Formula & Case & Theory & Remark & E_f [Al(s)/CH₄(g)/H₂O(g)/NH₃(g)/H₂(g) references] [eV] \\
\hline
Al(CH3CH(CH2)CH3)(dmap) adsorbed on Al/Ni-terminated NiAl(110) & dmap: 1-dimethylamino-2-propoxide & r²SCAN+rVV10//rev-vdW-DF2 & the same calculation in rev-vdW-DF2 missed its lab check & 4.23 \\